Calculated properties

Task: estimate the rev-vdW-DF2 result for α-tungsten hexachloride (remark: doubtful).
Answer: hole effective mass (harmonic mean over directions) 1.288 m0

Q: What does RPA@r²SCAN give for PbPtTi [F4̄3m]?
A: The ΔEf is -0.6 eV/atom.

Q: What does rev-vdW-DF2 give for Nb5Te2 [I4/mmm] (+2% biaxial strain in the (001) plane)?
A: The D(E) averaged from about 0.2 eV below to about 0.2 eV above EF is 0.873 states/eV per atom and the mean biaxial stress (tension positive) is 4.619 GPa.

Task: estimate the MACE-MPA-0+D3(BJ) (machine-learned potential) result for As₂In₆NP₃ [Pm].
Answer: ΔEf -0.1 eV/atom

Task: estimate the r²SCAN+rVV10 result for Pt2Ni [P-3m1].
Answer: volume per atom 14 Å³/atom

Q: What does r²SCAN+rVV10 give for NbS₂Se₂Sn [P3̄m1]?
A: The volume per atom is 23 Å³/atom.

Task: estimate the r²SCAN+D3(BJ) result for Ga₂In₄SSe₅ [P3m1] (pressurized to 4 GPa).
Answer: volume per atom 25 Å³/atom

Task: estimate the r²SCAN result for Ba₂P₃Pd₂Pt₂ [I4̄m2] (same cell size and shape as Ca₂Pt₂Pd₂P₃).
Answer: theoretical band-gap energy 0.0 eV

Task: estimate the HSE06 result for Co₇Cu [P6̄m2] (remark: doubtful: the cell isn't fully relaxed).
Answer: volume per atom 12 Å³/atom

Task: estimate the mBJ result for chalcopyrite zinc silicon phosphide (+0.8% equibiaxial strain in (001)).
Answer: theoretical minimum direct energy gap 1.992 eV
In experiments on unstrained ZnSiP2 (I-42d), the smallest direct gap is 3.03 eV (80 K, thermoreflection).

Q: What does PET-MAD-S 1.6 (machine-learned potential) give for Cr₄TaW₄ [I4/mmm] (pressurized to 9 GPa)?
A: The volume per atom is 14 Å³/atom.

Q: What does MACE-MPA-0 (machine-learned potential) give for AlAsIn₄N₄ [I4̄m2]?
A: The B0 is 101 GPa.

Q: What does HSE06 give for AgAu7CuSn2 [Cm] (-2.25% uniaxial strain along [100], other dimensions held)?
A: The D(E) averaged from about 0.4 eV below to about 0.4 eV above EF is 0.263 states/eV per atom, the elastic strain energy is 4.290 meV atom⁻¹ and the tension-positive uniaxial stress is -3.401 GPa.

Task: estimate the PBEsol result for O₆Sn₂TaTi [Fm3̄m].
Answer: lowest optical-branch frequency at the BZ center (negative for an imaginary mode) -116.1 cm-1, power reflection coefficient at 589 nm 16.42 %, 589 nm refractive index 2.350, extinction coefficient k at 589 nm 0.158, 193 nm refractive index 1.642 and extinction coefficient k at 193 nm 1.948

Task: estimate the r²SCAN result for AlN₄Sc₂Y [Cm].
Answer: B0 182 GPa

Task: estimate the r²SCAN+rVV10+SOC result for 1T-niobium disulphide [P3̄m1].
Answer: volume per atom 19 Å³/atom